Calculated properties

1. Si, (Bi_Si + Cl_i) complex, overall spin moment 0 μB when the defect charge is +2, 1 μB when it is +1: DD-r2SCAN (remark: one charge is never the lowest (negative U); the pair isn't bound at some charges; from an extrapolated curve; such values missed their lab check) relaxation energy in charge state +1, from the equilibrium geometry of charge state +2 0.13 eV, Huang–Rhys factor for lattice relaxation after the charge-state change +2 → +1, evaluated in charge state +1 9.0
2. 4H-SiC (space group P63mc), F on C's site next to a vacancy of C, on the quasi-cubic site of C and the quasi-cubic site of C, net spin 0 μB at charge +1 and 1 μB at charge 0, in a metastable form at charge +1: DFT (r2SCAN) (remark: such values missed their lab check) relaxation energy in charge state +1, from the equilibrium geometry of charge state 0 0.57 eV, relaxation energy in charge state 0, from the equilibrium geometry of charge state +1 0.53 eV